Simulation summary

[r2SCAN+D3(BJ)-ATM] BaAu2GeSn (P4/nmm, No. 129), neutral barium interstitial, supercell size: 30 atoms: electronic DOS in a window of about ±0.4 eV centered on the Fermi energy = 0.367 states/eV per atom